Computed values

Zr3LuN4 in Cmmm
functional: MACE-MPA-0 (machine-learned potential)
lowest optical-branch frequency at the BZ center (negative for an imaginary mode): 123.6 cm^-1

GaNiSrGe2 in I4mm
functional: PBEsol
lowest optical-branch frequency at the BZ center (negative for an imaginary mode): 89.56 cm^-1
phonon-limited in-plane resistivity ρab at 300 K: 18.59 micro-ohm cm
phonon-induced electrical resistivity in the c direction at 300 K: 14.27 micro-ohm cm
electron-phonon coupling parameter: 0.281
conduction-electron mean free path at 300 K: 12.05 nm

Ge5SSe3Te in R3m, +1% biaxial strain in the (0001) plane, other dimensions held
functional: r2SCAN
lowest optical-branch frequency at the BZ center (negative for an imaginary mode): 33.13 cm^-1

In2GaAl2Sb5 in R3m, at 1 GPa
functional: PBEsol
lowest optical-branch frequency at the BZ center (negative for an imaginary mode): 26.41 cm^-1

orthorhombic Sb2Se3, uniaxial strain ∥ [001]: +2%, transverse dimensions constant
functional: rVV10
lowest optical-branch frequency at the BZ center (negative for an imaginary mode): 11.74 cm^-1

SrI2 in R-3m
functional: PET-OMAD-S+D3(BJ) (machine-learned potential)
lowest optical-branch frequency at the BZ center (negative for an imaginary mode): 71.99 cm^-1

Al3In2CuY3 in P-62m
functional: PET-OMAD-S (machine-learned potential)
lowest optical-branch frequency at the BZ center (negative for an imaginary mode): 95.20 cm^-1

Tl2CaI4 in C2/m, P = 1 GPa
functional: r2SCAN
lowest optical-branch frequency at the BZ center (negative for an imaginary mode): 22.10 cm^-1
mean clamped-ion dielectric constant: 4.769
direction-averaged n(0): 2.184

NiAs-type ScTe in P63/mmc, +2% uniaxial strain along [1-100], other dimensions held
functional: HSE06
lowest optical-branch frequency at the BZ center (negative for an imaginary mode): 117.8 cm^-1

Y4CdSe7 in Cm
functional: PET-OMat-S (machine-learned potential)
lowest optical-branch frequency at the BZ center (negative for an imaginary mode): 40.03 cm^-1

Rb2AsOF5 in I4mm
functional: SevenNet-l3i5 (machine-learned potential)
lowest optical-branch frequency at the BZ center (negative for an imaginary mode): 43.75 cm^-1

CuYLaGe in Amm2
functional: HSE06
lowest optical-branch frequency at the BZ center (negative for an imaginary mode): 99.44 cm^-1